Simulation summary

compound, space group, functional, remark, result
Ba₄Mg₄Cu₃Ag, I4mm, HSE12s, -, DOS near EF (about ±0.4 eV) 0.683 states/eV per atom; formation energy referenced to the P4/nmm phases of BaMgCu and BaMgAg 3.206 meV per atom
Cd₆STe₅, P3̄m1, r²SCAN, doubtful, DOS near EF (about ±0.4 eV) 0.323 states/eV per atom
zinc blende GaBi, -, HSE06, -, DOS near EF (about ±0.4 eV) 0.053 states/eV per atom
CoPtNi2GeSi, P4mm, r²SCAN, -, DOS near EF (about ±0.4 eV) 0.692 states/eV per atom; maximum zone-centre vibrational frequency of the computational cell 397.1 cm^-1
Ba₁₀CaLa, I4/mmm, PBEsol+D3(BJ), -, DOS near EF (about ±0.4 eV) 1.625 states/eV per atom
Sc₆Ir₃Cu₂Ag, Immm, HSE06, -, DOS near EF (about ±0.4 eV) 0.466 states/eV per atom; formation energy referenced to the Fm3̄m phases of Sc₂IrCu and Sc₂IrAg 0.902 meV per atom
Ca₃NbSn₂O₉, P3̄m1, vdW-DF-cx, -, DOS near EF (about ±0.4 eV) 0.381 states/eV per atom
In4SbAs3, Pm-3m, LDA, -, DOS near EF (about ±0.4 eV) 0.521 states/eV per atom; maximum zone-centre vibrational frequency of the computational cell 178.0 cm^-1; formation energy referenced to the Fm3̄m phases of InAs and InSb 37.08 meV per atom
Ca10CuAg, I4/mmm, HISS, -, DOS near EF (about ±0.4 eV) 0.782 states/eV per atom
La₂Al₂Se, C2/m, HISS, -, DOS near EF (about ±0.4 eV) 0.305 states/eV per atom
La₅YAu₄Cd₂, I4mm, OFR2, -, DOS near EF (about ±0.4 eV) 0.934 states/eV per atom
TaSn₃S₅Te₃, Pm, r²SCAN, -, DOS near EF (about ±0.4 eV) 0.222 states/eV per atom